First-principles data

Crystal, Symmetry, Case, Method, Remark, Result
ZrCoP (zirconium cobalt phosphide), F-43m, -, PBE, -, average volume per atom 15 Å³ per atom
Ga-Al compound GaAl2, P-3m1, (0001)-plane biaxial strain: -1.2%, PET-OMat-S (machine-learned potential), -, "E_strained − E_unstrained 0.940 meV per atom; average in-plane normal stress (+ tensile, − compressive) -0.794 GPa"
HfSnO4 (hafnium tin oxide), Cmmm, (001)-plane biaxial strain: +2%, PBE, -, lattice parameter a 6.984 Å; cell length b 7.035 Å; c 3.186 Å; calculated density 7.664 g cm⁻³; mean distance to the closest neighbouring atom 2.095 Å; smallest first-neighbour distance of oxygen 2.087 Å
Rb2KFeF6 (rubidium potassium iron fluoride), Fm-3m, at the lattice parameters of Rb2KScF6, WC, doubtful, hole effective mass (harmonic mean over directions) 3.930 m0